At the r²SCAN level, CuCd2(PO4)2 (P-1) shows a largest site-resolved magnetic moment of 0.70 μB, a spontaneous magnetization of 0.00 T and an energy gain of the FM state over the most stable alternative spin configuration of -1 meV per magnetic atom.
According to GGA-PBE, BaUHg6 (P-6m2) has an average volume per atom of 27.6 Å³ per atom.
According to DD-r2SCANH with spin-orbit coupling, KReO2F4 (P-421m) has a calculated bandgap of 7.98 eV.
According to r²SCAN, MgPd2 (Pnma) has a heat of formation of -0.59 eV/atom.
According to r²SCAN, ReP2O7 (P21) has a largest site-resolved magnetic moment of 1.47 μB, a spontaneous magnetization of 0.00 T and an energy gain of the FM state over the most stable alternative spin configuration of -14 meV per magnetic atom.
At the r²SCAN level, Ti2VAs2 (I4/mmm) shows a crystal density of 6.24 g/cm3, an energy relative to the most stable decomposition products of 52 meV/atom, an atomization energy per atom of 4.85 eV/atom and an electronic DOS g(EF) of 0.58 per eV per atom.
At the BEEF-vdW level, NbB3 (C2/m) (compare: mixture) shows a formation energy calculated with the BEEF-vdW functional of -0.503 eV/atom, a BEEF-vdW ensemble standard deviation of the formation energy of 0.099 eV/atom, a spread of ΔE = E − E(competing-phase mixture) of 9 meV/atom and a share of ensemble functionals that energetically favor it over the mixture of competing phases of 0.0 %.
According to r²SCAN, PdInGa (P4/nmm) has a net magnetic moment μ of 0.00 Bohr magnetons per atom.
At the GGA-PBE level, Y2Ga3 (Immm) shows an average volume per atom of 22.0 Å³ per atom.
At the r2SCAN+U fit to orders, Monte Carlo level, TiVCl6 (R-3) (transition: Curie) shows a Curie temperature TC by total-energy mapping of 40 K.
According to r²SCAN, Be2Ga2O5 (C2/c) has a B0 of 200 GPa.
According to HSE, ThNI (P4/nmm) has a calculated bandgap of 3.72 eV.
According to r2SCAN+U, LiV(PO4)F2 (P-1) has a heat of formation of -2.70 eV/atom.
At the r²SCAN level, Pr2O3 (C2/c) shows a crystal density of 6.58 g/cm3. Measurements on Pr2O3 (hexagonal, P-3m1) find a density of 6.9 g/cm³ (298 K).
At the an optimally tuned hybrid with spin-orbit coupling level, Li2SrCa2O4 (R-3m) shows a calculated bandgap of 6.37 eV.
According to r²SCAN, Cs2KOsO6 (P4mm) has a heat of formation of -1.38 eV/atom.